## TiCuGe (Pnma)
r²SCAN results
field gradient Vzz (Ti): -1.84 ×10²¹ V/m²
field gradient's asymmetry (Ti): 0.52
quadrupole coupling size (Ti): 11.0 MHz
highest NQR line (Ti): 2.29 MHz
field gradient Vzz (Cu): 0.85 ×10²¹ V/m²
field gradient's asymmetry (Cu): 0.77

## Rb2NaNp3O12 (R-3m)
r²SCAN shifted to the HSE06 gap results
refractive index at long wavelengths: 2.05
electronic permittivity: 4.22
refractive index at 589 nm: 2.18
birefringence at long wavelengths: 0.149
birefringence at 589 nm: 0.265
onset of direct absorption at 1 per μm: 3.02 eV